DFT results

At the transition-state theory on optB88-vdW//r2SCAN+rVV10 level, the reaction [C3H4F3S]* + HfCl4 → Cl* + [C3H4F3S]HfCl3 at a full inhibitor layer of CF3C2H4SH (bound by CF3C2H4SH → C3H4SF3* + ½ H2; 5.7 per nm²), less one molecule per cell, on bare Ru(0001) (1.57 nm² cell, gas at 10 Pa) (remark: not checked against measurements; from a constrained structure, not a true saddle; the products lie above the transition state; the reference layer relaxed to a lower form; the separated products may be too high; the top may be a constrained point on the way into the layer; with estimated vibrations) shows a log10(net TOF / s⁻¹) at 150 °C, without competing reactions of -2.9, a log10(net TOF / s⁻¹) at 250 °C, without competing reactions of -2.4 and a log10(net TOF / s⁻¹) at 350 °C, without competing reactions of -2.1.
At the transition-state theory on r2SCAN+rVV10 level, the reaction HfCl4 → HfCl3* + Cl* at a full inhibitor layer of (dimethylamino)trimethylsilane (bound by SiMe3(NMe2) + H* → SiC3H9* + C2H7N; 2.8 per nm²), less one molecule per cell, on wz-CoO(0001) with 5.7 bridging OH nm⁻², as a model of the native oxide on cobalt (1.40 nm² supercell, gas pressure 10 Pa) (remark: not checked against measurements; the product can fall back, so it assumes a further step that takes 1 s; with estimated vibrations) shows a log10(net TOF / s⁻¹) at 150 °C, without competing reactions of 1.2, a log10(net TOF / s⁻¹) at 250 °C, without competing reactions of 1.2 and a log10(net TOF / s⁻¹) at 350 °C, without competing reactions of 1.2.
At the transition-state theory on r2SCAN+rVV10 level, the reaction [C6H5O3P]H* + HfCl4 → [C6H5O3P]HfCl3* + HCl at a full inhibitor layer of phenylphosphonic acid (bound by PhPO3H2 + OH* → PC6H6O3* + H2O; 3.4 per nm²), less one molecule per cell, on OH-terminated amorphous SiO₂ (4.1 OH nm⁻²) (1.45 nm² supercell, gas pressure 10 Pa) (remark: not checked against measurements; from a constrained structure, not a true saddle; one patch of a glass that a learned potential made; the constraint may raise the top; the products lie above the transition state; the slab has a lower form; with estimated vibrations) shows a log10(net TOF / s⁻¹) at 150 °C, without competing reactions of 4.2, a log10(net TOF / s⁻¹) at 250 °C, without competing reactions of 4.1 and a log10(net TOF / s⁻¹) at 350 °C, without competing reactions of 4.1.
According to transition-state theory on ωB97M-V//r2SCAN+rVV10, the reaction [C2H3O2]* + HfCp(OMe)3 → OMe* + [C2H3O2]Hf(C5H5)(OMe)2* (HfCp(OMe)3 = (cyclopentadienyl)trimethoxohafnium) at a full inhibitor layer of acetic acid (bound by AcOH + OH* → C2H3O2* + H2O; 6.7 per nm²), less one molecule per cell, on OH-terminated amorphous HfO₂ (6.7 OH nm⁻²) (1.19 nm² supercell, gas pressure 10 Pa) (remark: not checked against measurements; a higher saddle may lie on the way; an unconfirmed saddle; one patch of a glass that a learned potential made; with estimated vibrations) has a log10(net TOF / s⁻¹) at 150 °C, without competing reactions of -9.7, a log10(net TOF / s⁻¹) at 250 °C, without competing reactions of -9.3 and a log10(net TOF / s⁻¹) at 350 °C, without competing reactions of -9.0.
At the transition-state theory on optB88-vdW//r2SCAN+rVV10 level, the reaction Hf(NMe2)4 → C8H23HfN4* + H* (by C-H scission; Hf(NMe2)4 = tetrakis(dimethylamido)hafnium) at a full inhibitor layer of (3-aminopropyl)triethoxysilane (bound by APTES → SiC7H18NO2* + C2H5O*; 1.3 per nm²), less one molecule per cell, on W (110), bare (1.48 nm² supercell, gas pressure 10 Pa) (remark: not checked against measurements; an unconfirmed saddle; with estimated vibrations) shows a log10(net TOF / s⁻¹) at 150 °C, without competing reactions of 4.1, a log10(net TOF / s⁻¹) at 250 °C, without competing reactions of 4.1 and a log10(net TOF / s⁻¹) at 350 °C, without competing reactions of 4.0.
According to transition-state theory on r2SCAN+rVV10, the reaction MoO2(acac)2 → MoO2(acac)* + acac* (MoO2(acac)2 = bis(acetylacetonato)dioxomolybdenum) on bare TiN(100) slab (1.78 nm² supercell, gas pressure 10 Pa) (remark: this method missed its lab check on sticking probabilities; a higher saddle may lie on the way; crowded by its periodic images; the adsorbed molecule has a nearly broken bond; the product can fall back, so it assumes a further step that takes 1 s; the saddle may be that of another motion) has a log10(net TOF / s⁻¹) at 150 °C, without competing reactions of -5.1, a log10(net TOF / s⁻¹) at 250 °C, without competing reactions of -4.0, a log10(net TOF / s⁻¹) at 350 °C, without competing reactions of -3.3 and a log10(net TOF / s⁻¹) at 450 °C, without competing reactions of -2.8.
According to transition-state theory on r2SCAN+rVV10, the reaction Ru(EtCp)2 → Ru(EtCp)* + EtCp* (Ru(EtCp)2 = bis(ethylcyclopentadienyl)ruthenium) at a full inhibitor layer of 1,2-ethanedithiol (bound by ethanedithiol → C2H5S2* + ½ H2; 6.1 per nm²) on bare Cu(111) (1.48 nm² cell, gas at 10 Pa) (remark: not checked against measurements; a surface atom is drawn up, over an unknown barrier; from a constrained structure, not a true saddle; the final products' energy is unknown; with estimated vibrations) has a log10(net TOF / s⁻¹) at 150 °C, without competing reactions of -30.9, a log10(net TOF / s⁻¹) at 250 °C, without competing reactions of -25.1 and a log10(net TOF / s⁻¹) at 350 °C, without competing reactions of -21.2.
At the transition-state theory on rev-vdW-DF2//r2SCAN+rVV10 level, the reaction C10H23OSi* + H2 → C10H24OSi + H* at a full inhibitor layer of (dimethylamino)dimethyl(octyl)silane (bound by SiMe2(nOct)(NMe2) + H* → SiC10H23* + C2H7N; 2.7 per nm²) on OH-terminated amorphous Al₂O₃ (7.2 OH nm⁻²) (1.11 nm² supercell, gas pressure 10 Pa) (remark: r2SCAN+rVV10 missed its lab check on layers' densities and losses; crowded by its periodic images; includes a surface proton's move; one patch of a glass that a learned potential made; the loss may only thin the layer; the slab has a lower form) shows a log10(net TOF / s⁻¹) at 150 °C, without competing reactions of -17.9, a log10(net TOF / s⁻¹) at 250 °C, without competing reactions of -13.9, a log10(net TOF / s⁻¹) at 350 °C, without competing reactions of -11.2 and a log10(net TOF / s⁻¹) at 450 °C, without competing reactions of -9.3.
According to transition-state theory on HSE06-D3(BJ)//r2SCAN+rVV10, the reaction O-H* + HfCl4 → O-HfCl3* + HCl at a full inhibitor layer of 3-hexyne (bound by hexyne + H* → C6H11*; 2.8 per nm²) on Cu2O(100) with 5.6 bridging OH per nm² (a model of copper's native oxide) (1.43 nm² cell, gas at 10 Pa) (remark: not checked against measurements; a higher saddle may lie on the way; an unconfirmed saddle; the rate leaves out the wait in a deeper state, so may be far too fast; with estimated vibrations) has a log10(net TOF / s⁻¹) at 150 °C, without competing reactions of 2.1, a log10(net TOF / s⁻¹) at 250 °C, without competing reactions of 3.5 and a log10(net TOF / s⁻¹) at 350 °C, without competing reactions of 3.0.
At the transition-state theory on r2SCAN+rVV10 level, the reaction MoF6 → MoF4* + F* + F* at a full inhibitor layer of butanal (bound by butanal → C4H7O* + ½ H2; 5.9 per nm²), less one molecule per cell, on bare Mo(110) (1.54 nm² cell, gas at 10 Pa) (remark: not checked against measurements; from a constrained structure, not a true saddle; the adsorbed precursor is ionized, so this holds only at about one per cell; the inhibitors move aside, over an unknown barrier; the rate leaves out the wait in a deeper state, so may be far too fast; the top may be a constrained point on the way into the layer; with estimated vibrations) shows a log10(net TOF / s⁻¹) at 250 °C, without competing reactions of 4.2, a log10(net TOF / s⁻¹) at 400 °C, without competing reactions of 4.1 and a log10(net TOF / s⁻¹) at 550 °C, without competing reactions of 4.1.
At the transition-state theory on r2SCAN+rVV10 level, the reaction N-H* + Ru(EtCp)2 → N-Ru(EtCp)* + EtCpH (Ru(EtCp)2 = bis(ethylcyclopentadienyl)ruthenium) at a full inhibitor layer of (dimethylamino)trimethylsilane (bound by SiMe3(NMe2) + H* → SiC3H9* + C2H7N; 2.5 per nm²) on amorphous Si₂N₂O (1.7 NH₂/nm², 3.4 OH/nm², 3.4 NH/nm²) (1.18 nm² supercell, gas pressure 10 Pa) (remark: not checked against measurements; a higher saddle may lie on the way; from a constrained structure, not a true saddle; its edge-sharing tetrahedra may be unusually reactive; one patch of a glass that a learned potential made; the slab has a lower form; with estimated vibrations) shows a log10(net TOF / s⁻¹) at 150 °C, without competing reactions of -34.7, a log10(net TOF / s⁻¹) at 250 °C, without competing reactions of -28.3 and a log10(net TOF / s⁻¹) at 350 °C, without competing reactions of -24.0.